DFT results

crystal, symmetry, case, theory, "band gap of the bands used, in HSE06 with spin-orbit coupling, negative for an overlap [eV]"
PbTe, "P63/mmc, hexagonal", "temperature: 600, bands: hse06, doping: 20", r2SCAN's bands fitted to HSE06's (with spin-orbit coupling), 0.16
K3Ag3As2, "R-3m, rhombohedral", "temperature: 600, bands: hse06, doping: 20", r2SCAN's bands fitted to HSE06's (with spin-orbit coupling), 1.57
Hf2SnN4, "Fd-3m, cubic", "temperature: 300, bands: hse06, doping: 19", r2SCAN's bands fitted to HSE06's (with spin-orbit coupling), 0.61
Ca2AlVO6, "P21/c, monoclinic", "temperature: 600, bands: hse06, doping: 21", r2SCAN's bands fitted to HSE06's (with spin-orbit coupling), 3.03
Li3NbS4, "P-43m, cubic", "temperature: 600, bands: hse06, doping: 21", r2SCAN's bands fitted to HSE06's (with spin-orbit coupling), 3.76
double perovskite Ba2InTaO6, -, "temperature: 600, bands: hse06, doping: 21", r2SCAN's bands fitted to HSE06's (with spin-orbit coupling), 5.88
YAgTe2, "P3m1, trigonal", "temperature: 600, bands: hse06, doping: 20", r2SCAN's bands fitted to HSE06's (with spin-orbit coupling), 1.43
CuH, "P63mc, hexagonal", -, r2SCAN's bands fitted to HSE06's (with spin-orbit coupling), 1.46
AgScTe2, "R-3m, rhombohedral", "temperature: 600, bands: hse06, doping: 19", r2SCAN's bands fitted to HSE06's (with spin-orbit coupling), 0.73